DD-PBE0 + transition-state theory with r2SCAN prefactors run on interstitial H in amorphous In-Zn oxide (In:Zn = 1:2), 156-atom sample no. 3 (remark: a learned potential made the glass; the activation energy is too high, to judge by measurements) finished: activation energy of the defect's diffusivity (charge +1, 100 to 400 °C) = 1.14 eV, log10 of the diffusivity's Arrhenius prefactor in cm²/s (charge +1, 100 to 400 °C) = -1.4
ωB97M-V//r2SCAN+rVV10 run on fluorinated (-111) surface of monoclinic ZrO2 with 18.0 F atoms per nm², reaction ZrH* + F* + H2(g) → ZrH2* + HF(g) at a top Zr atom (originally bonded to 6 F; already out on the surface, 6.4 Å from its lattice site), with surface reconstruction, 1.33 nm² surface cell (remark: not checked against measurements; includes a rearrangement of the surface; the surface has many rebuilt forms, and lower ones may exist; the surface is metastable, as it has a lower form) finished: reaction energy of the ligand's uptake = 1.88 eV
r2SCAN+rVV10 run on antipolar o-HfO2 (Pbca) doped with 6.25 cat.% Y and with H on 3.12% of the anion sites, stress-free, Hf30Y2O62H2 SQS supercell, one configuration finished: mean Bader charge of Y = 2.22 e, mean Bader charge of Hf = 2.72 e, mean Bader charge of O = -1.37 e, mean Bader charge of H = -0.66 e
rev-vdW-DF2//r2SCAN+rVV10 run on OH-terminated α-cristobalite SiO2(101) with 4.9 OH nm⁻² as single silanols, reaction O-AlEt2* + H2 → O-AlHEt* + C2H6 (co-reactant's ligand exchange; following O-H* + AlEt3 → O-AlEt2* + C2H6; the grafted Al is bonded to one O and one OH of the surface), 1.63 nm² supercell (remark: r2SCAN+rVV10 missed its lab check on barriers) finished: activation barrier (from the adsorbed state) = 1.58 eV, transition-state energy (relative to the separated reactants) = 1.51 eV, reverse barrier (from the adsorbed products) = 1.37 eV